At the SevenNet-l3i5 (machine-learned potential) level, CaBAsO5 in P3_121 shows a lowest optical-branch frequency at the BZ center (negative for an imaginary mode) of -128.7 1/cm.
At the MACE-MPA-0 (machine-learned potential) level, PdPtCu2O4 in P2/m shows a lowest optical-branch frequency at the BZ center (negative for an imaginary mode) of 55.43 1/cm.
At the EAM (force field) level, Co2Ni7 in P-31m shows a lowest optical-branch frequency at the BZ center (negative for an imaginary mode) of 121.1 1/cm.
According to LDA, Mn4SnC2As in P-6m2 (remark: not the ground state) has a lowest optical-branch frequency at the BZ center (negative for an imaginary mode) of 85.81 1/cm.
At the rVV10 level, Si6H12N3OP in R3m shows a lowest optical-branch frequency at the BZ center (negative for an imaginary mode) of 26.28 1/cm.
According to PET-OMat-S (machine-learned potential), Ag2NiCuAl6 in Amm2 has a lowest optical-branch frequency at the BZ center (negative for an imaginary mode) of -85.57 1/cm.
At the SevenNet-l3i5 (machine-learned potential) level, Lu in P6_3/mmc (-0.75% uniaxial strain along [11-20]) shows a lowest optical-branch frequency at the BZ center (negative for an imaginary mode) of 55.16 1/cm.
At the MACE-MPA-0 (machine-learned potential) level, CdGa4S7 in C2/c shows a lowest optical-branch frequency at the BZ center (negative for an imaginary mode) of -25.51 1/cm.
At the optB86b-vdW level, Au2NiSn in P4/mmm shows a lowest optical-branch frequency at the BZ center (negative for an imaginary mode) of 21.46 1/cm.
At the MACE-MPA-0 (machine-learned potential) level, Sn5Ge10Si in P3m1 shows a lowest optical-branch frequency at the BZ center (negative for an imaginary mode) of 21.63 1/cm.
At the MACE-MPA-0+D3(BJ) (machine-learned potential) level, C30H10F6N2O4S2 in P2_1/c (at 2 GPa) shows a lowest optical-branch frequency at the BZ center (negative for an imaginary mode) of 37.60 1/cm.
At the rVV10 level, CS2 in P4_2/mnm (at 0.5 GPa) shows a lowest optical-branch frequency at the BZ center (negative for an imaginary mode) of 63.33 1/cm.
At the SevenNet-0 (machine-learned potential) level, an isolated sheet of GeSeTe (+1% biaxial strain in its plane) shows a lowest optical-branch frequency at the BZ center (negative for an imaginary mode) of 63.75 1/cm.
According to PET-OMAD-S+D3(BJ) (machine-learned potential), In5GaSe6 in Cm has a lowest optical-branch frequency at the BZ center (negative for an imaginary mode) of 36.05 1/cm.
At the MACE-MPA-0 (machine-learned potential) level, SrYGa8 in C2/m (remark: doubtful: it relaxed to a cell whose proportions differ from the given one's by over 8%) shows a lowest optical-branch frequency at the BZ center (negative for an imaginary mode) of 34.62 1/cm.
According to r²SCAN+D3(BJ), C6H2F4O2 in P2_1/c (+2% biaxial strain in the (010) plane) has a lowest optical-branch frequency at the BZ center (negative for an imaginary mode) of 42.08 1/cm.
At the r2SCAN level, Co4AgTi5 in P4/mmm (remark: doubtful) shows a lowest optical-branch frequency at the BZ center (negative for an imaginary mode) of 62.77 1/cm.
According to MACE-MPA-0 (machine-learned potential), Sc3GaO in C2/c has a lowest optical-branch frequency at the BZ center (negative for an imaginary mode) of 77.68 1/cm.
At the PBEsol level, Nb6Pt7 in R-3m shows a lowest optical-branch frequency at the BZ center (negative for an imaginary mode) of 27.88 1/cm.
At the HSE06 level, VNi2 in I4/mmm shows a lowest optical-branch frequency at the BZ center (negative for an imaginary mode) of 207.3 1/cm.
According to PET-OMat-S (machine-learned potential), NbNi5 in C2/m has a lowest optical-branch frequency at the BZ center (negative for an imaginary mode) of 152.2 1/cm.
According to PET-OMat-S+D3(BJ) (machine-learned potential), Zn5In2S8 in I-4m2 has a lowest optical-branch frequency at the BZ center (negative for an imaginary mode) of 47.81 1/cm.
At the rVV10 level, TaPt3S3Se5 in P3m1 shows a lowest optical-branch frequency at the BZ center (negative for an imaginary mode) of 19.44 1/cm.
According to PET-MAD-S 1.6 (machine-learned potential), KBaSrO6At in F-43m has a lowest optical-branch frequency at the BZ center (negative for an imaginary mode) of -166.9 1/cm.
At the PET-OMat-S (machine-learned potential) level, La2Mn2CGe2 in C2/m shows a lowest optical-branch frequency at the BZ center (negative for an imaginary mode) of 88.15 1/cm.
At the PET-OMat-S (machine-learned potential) level, Fe3AlB4 in Pmmm shows a lowest optical-branch frequency at the BZ center (negative for an imaginary mode) of 138.5 1/cm.
According to PET-OMat-S (machine-learned potential), MgTiCuGa in Pmmm has a lowest optical-branch frequency at the BZ center (negative for an imaginary mode) of 82.80 1/cm.
At the MACE-MPA-0 (machine-learned potential) level, InBi in P4/nmm (+4.5% biaxial strain in the (100) plane) shows a lowest optical-branch frequency at the BZ center (negative for an imaginary mode) of 30.86 1/cm.
According to SevenNet-0 (machine-learned potential), Cr2Ir3Cu in P4/mmm has a lowest optical-branch frequency at the BZ center (negative for an imaginary mode) of 63.30 1/cm.
According to PBEsol, Cd4ZnSeTe4 in Cm has a lowest optical-branch frequency at the BZ center (negative for an imaginary mode) of 31.77 1/cm.
At the PET-OMat-S (machine-learned potential) level, Pt2NiAl3 in P-4m2 shows a lowest optical-branch frequency at the BZ center (negative for an imaginary mode) of 87.19 1/cm.
At the PBEsol level, SnB2O3F2 in P31m shows a lowest optical-branch frequency at the BZ center (negative for an imaginary mode) of 117.3 1/cm, a one-third of the trace of the high-frequency dielectric tensor of 3.498, a direction-averaged n(0) of 1.870 and a Δn (ne − no) of -0.018.